Computed values

At the r2SCAN ΔSCF level, the F–Y complex (FO–YAl) in sapphire (alumina) (charge +1, atom: F with 3 Al at 1.93 to 2.20 Å and 1 Y at 2.39 Å, part of the defect) (remark: such values missed their lab check, which had only other elements) shows a ΔE_B(F 1s) relative to F_O (q = +1) of -0.24 eV, an initial-state component of the F 1s XPS chemical shift, referenced to fluorine substituting for oxygen in the +1 charge state of -0.22 eV and a final-state relaxation contribution to the F 1s BE shift (reference: F on the O sublattice at charge +1) of -0.02 eV.

According to r2SCAN ΔSCF on r2SCAN+rVV10 geometries, an F atom (bonded to Mo; one of 3 alike) of intact adsorbed MoF6 on fluorinated wurtzite ZnO(10-10) slab, 11.9 F per nm² (coverage 0.75 per nm²) (remark: not checked against measurements; the surface is metastable, as it has a lower form; partly dissociated, with a bond stretched by over 18%; at best metastable, as a reacted form is lower; a bond of the surface opens; less sure, as electrons probably drifted into a level that the hole pulls down) has a F 1s binding energy minus that of F bonded to Mo in gaseous MoF6 of -1.48 eV and a final-state component ΔE_final of the F 1s shift from F bonded to Mo in MoF6 gas of -1.25 eV.

According to HSE06 ΔSCF on r2SCAN+rVV10 geometries, an F atom (in C5HF6O2; bonded to C; one of 6 alike) of reacted hexafluoroacetylacetone (enol) (split into C5HF6O2 (on Hf) and H (on O)) on hydroxylated monoclinic HfO2(-111), with 2.3 terminal OH and 2.3 bridging OH per nm² (coverage 0.76 per nm²) (remark: not checked against measurements; other products may be lower) has a F 1s binding energy shift with respect to F bonded to C in Hhfac vapor, average of 6 like atoms of -0.95 eV.

At the HSE06 ΔSCF on r2SCAN+rVV10 geometries level, an F atom (bonded to Mo; F-Mo 1.81 Å; one of 2 alike) of intact adsorbed MoF6 on bare β-Ga2O3(010) (coverage 0.73 per nm²) (remark: not checked against measurements; the surface is metastable, as it has a lower form; partly dissociated, with a bond stretched by over 18%; at best metastable, as a reacted form is lower; a bond of the surface opens; less sure, as electrons probably drifted into a level that the hole pulls down) shows a F 1s binding energy minus that of F bonded to Mo in gaseous MoF6 of -2.21 eV.

According to r2SCAN ΔSCF on r2SCAN+rVV10 geometries, an F atom (bonded to Ge of the surface; 0.1 Å above the adsorbate-free surface's top heavy atom) of reacted ClF3 (split into ClF (on H) and 2 × F (on Ge)) on H/Ge(100)-(2×1) (1 ML, one H per dimer atom) (coverage 0.78 per nm²) (remark: not checked against measurements; other products may be lower) has an E_B(F 1s) minus mean E_B of the 3 F bonded to Cl in gaseous ClF3 of -4.49 eV, an initial-state term of the F 1s core-level binding-energy shift relative to F with an Cl neighbour in gaseous ClF3, averaged over 3 such atoms of -2.32 eV and a CLS_FS of F 1s with respect to F bonded to Cl in gaseous ClF3, a mean over 3 such atoms of -2.17 eV.

According to HSE06 ΔSCF on r2SCAN+rVV10 geometries, an F atom (in a molecule with no bond to the surface; bonded to C; one of 3 alike) of intact adsorbed CF3COOH on (101) face of alpha-cristobalite SiO2 with 2.4 O-bound trimethylsilyl groups and 2.4 OH groups per square nanometre (coverage 0.61 per nm²) (remark: not checked against measurements; one of several forms of this termination; at best metastable, as a reacted form is lower) has a F 1s binding energy minus that of F bonded to C in gaseous CF3COOH of -1.12 eV.

At the HSE06 ΔSCF on r2SCAN geometries level, Al on Si's site next to F on O's site in Si2N2O (Cmc21) (charge 0, atom: F with 1 Si at 1.70 Å and 1 Al at 1.83 Å, part of the defect) (remark: such values missed their lab check, which had only other elements) shows a ΔE_B(F 1s) relative to F_O (q = +1) of -0.80 eV.

At the HSE06 ΔSCF on r2SCAN+rVV10 geometries level, an F atom (bonded to Ga of the surface) of reacted ClF3 (split into Cl (on As), F (on As) and 2 × F (on Ga)) on clean GaAs(110) slab (coverage 0.74 per nm²) (remark: not checked against measurements; other products may be lower) shows an E_B(F 1s) minus mean E_B of the 3 F bonded to Cl in gaseous ClF3 of -4.48 eV.

According to PBEsol ΔSCF on r2SCAN+rVV10 geometries, an F atom (bonded to S; F-S 1.69 Å; one of 2 alike) of intact adsorbed SF4 on adsorbate-free Cu(111) (coverage 1.14 per nm²) (remark: not checked against measurements) has an E_B(F 1s) plus adsorbate-free surface work function, minus E_B of F bonded to S in gaseous SF4 (F–S 1.66 Å) of -2.95 eV.

At the r2SCAN ΔSCF level, the B–F complex (BMg–FO) in periclase (magnesium oxide) (charge 0, atom: F with 3 Mg at 1.86 to 1.98 Å, part of the defect) (remark: such values missed their lab check, which had only other elements) shows a ΔE_B(F 1s) relative to F_O (q = +1) of -2.05 eV, an initial-state component of the F 1s XPS chemical shift, referenced to fluorine substituting for oxygen in the +1 charge state of -2.25 eV and a final-state relaxation contribution to the F 1s BE shift (reference: F on the O sublattice at charge +1) of 0.20 eV.

According to PBEsol ΔSCF on r2SCAN geometries, the Zn–F complex (Zn_Ga–F_i) in hexagonal gallium nitride (charge 0, atom: F with 1 N at 1.53 Å and 1 Zn at 1.94 Å, part of the defect) (remark: such values missed their lab check, which had only other elements) has a ΔE_B(F 1s) relative to F_N (q = +2) of -0.83 eV.

According to r2SCAN ΔSCF on r2SCAN+rVV10 geometries, an F atom (bonded to C; one of 6 alike) of intact adsorbed hexafluorobutadiene on bare Co(0001) (coverage 1.19 per nm²) (remark: not checked against measurements) has a ΔE_B(F 1s) + Φ(adsorbate-free surface), relative to the average over 6 F bonded to C in gaseous C4F6 of -3.35 eV, an initial-state part of the F 1s shift (relative to F bonded to C in gaseous C4F6, a mean over 6 such atoms, after adding the adsorbate-free surface's work function) of -0.42 eV and a final-state (screening) part of the F 1s shift (relative to F bonded to C in gaseous C4F6, a mean over 6 such atoms, after adding the adsorbate-free surface's work function) of -2.93 eV.